At the r2SCAN level, a sheet of STeW (parallel bilayer, S-on-Te stacking) (remark: doubtful) shows a VBM depth below vacuum of 3.14 eV.

At the r2SCAN+rVV10 level, a sheet of GaTe shows a VBM depth below vacuum of 5.58 eV.